Simulation summary

compound; space group; method; remark; mixing energy relative to Y₄Ti₃SnO₁₄ and Y₄Hf₃SnO₁₄ in the R3̄m structure [meV/atom]
Y4HfTi2SnO14; C2/m; HSEsol; doubtful: it includes the strain energy of another functional's geometry; 0.820